Simulation summary

At the DFT (r2SCAN) level, an O atom (bonded to 2 Ga and 1 Zn; 3.26 Å from the defect) at interstitial H (charge +1; as a hydroxyl; nearest metals Zn at 2.4 Å, Zn at 2.5 Å, In at 2.7 Å, Ga at 3.5 Å and In at 3.6 Å) in low-density amorphous structure of InGaZnO4 at 5.24 grams per cubic centimetre (remark: such values missed their lab check; a learned potential made the glass) shows a ¹⁷O quadrupole coupling C_Q (eQV_zz/h) of 3.92 MHz and an asymmetry parameter of the nuclear quadrupole interaction of 0.72.